## Ba₂LaTaO₆ (C2/m)
DFT-HSE06 results
calculated smallest direct gap: 5.280 eV